First-principles data

Formula & Space group & Case & Theory & Result & experimental value \\
\hline
BiHg3SeS3Br & P213 & - & r2SCAN+rVV10 & ρ_calc 6.74 g/cm³; energy relative to competing phases 152 meV per atom; cohesive energy per atom 2.25 eV atom⁻¹ & - \\
SrRu2O4 & I41/amd & - & r²SCAN & ρ_calc 5.73 g/cm³; energy relative to competing phases 78 meV per atom; cohesive energy per atom 5.32 eV atom⁻¹ & - \\
MgCuZn3 & R3m & - & r²SCAN & ρ_calc 6.45 g/cm³; cohesive energy per atom 2.12 eV atom⁻¹; N(E_F) 0.261 per eV per atom & - \\
Ag2Mg2SiO5 & P21/m & - & r²SCAN & ρ_calc 4.44 g/cm³; energy relative to competing phases 81 meV per atom; cohesive energy per atom 4.92 eV atom⁻¹ & - \\
SrMg4 & Fm-3m & without spin polarization & r²SCAN & ρ_calc 2.17 g/cm³; cohesive energy per atom 1.78 eV atom⁻¹; N(E_F) 0.502 per eV per atom & - \\
MgTe & Pm-3n & - & r2SCAN+rVV10 & ρ_calc 3.04 g/cm³; energy relative to competing phases 138 meV per atom; cohesive energy per atom 3.05 eV atom⁻¹ & MgTe (phase not stated): density = 3.86 g/cm³ (hexagonal), cohesive energy = 2.86 eV per atom (heats of formation) \\
YCr2SiC & Cmcm & - & r²SCAN & ρ_calc 5.21 g/cm³; energy relative to competing phases 1 meV per atom; cohesive energy per atom 5.10 eV atom⁻¹; N(E_F) 0.41 per eV per atom & - \\
YFe2OsB2 & R-3m & - & r²SCAN & ρ_calc 9.34 g/cm³; energy relative to competing phases 85 meV per atom; cohesive energy per atom 5.99 eV atom⁻¹; N(E_F) 0.36 per eV per atom & - \\
BaPbCr2O5 & P2 & - & r2SCAN+U & ρ_calc 6.44 g/cm³; energy relative to competing phases 16 meV per atom & - \\
NaTlRhMo2O3(PO4)3 & P1 & - & r2SCAN+U & ρ_calc 4.76 g/cm³; energy relative to competing phases 63 meV per atom & - \\
Ca3SnO5 & P21/c & no spin & r²SCAN & ρ_calc 4.38 g/cm³; cohesive energy per atom 5.41 eV atom⁻¹ & - \\
MoS & C2/m & - & r2SCAN+rVV10 & ρ_calc 6.22 g/cm³; energy relative to competing phases 48 meV per atom; cohesive energy per atom 5.23 eV atom⁻¹; N(E_F) 0.17 per eV per atom & - \\
Na2SnTeO6 & P21/c & - & r²SCAN & ρ_calc 5.65 g/cm³; energy relative to competing phases 43 meV per atom; cohesive energy per atom 4.11 eV atom⁻¹ & - \\
SrOs2O6 & R32 & - & r²SCAN & ρ_calc 8.25 g/cm³; energy relative to competing phases 91 meV per atom; cohesive energy per atom 5.50 eV atom⁻¹ & - \\
Ti2Mo3Al5 & P21/m & - & r²SCAN & ρ_calc 5.61 g/cm³; energy relative to competing phases 31 meV per atom; cohesive energy per atom 4.78 eV atom⁻¹; N(E_F) 0.40 per eV per atom & - \\
Te2Se2O3 & C2 & - & r2SCAN+rVV10 & ρ_calc 5.39 g/cm³; energy relative to competing phases 126 meV per atom; cohesive energy per atom 3.31 eV atom⁻¹ & - \\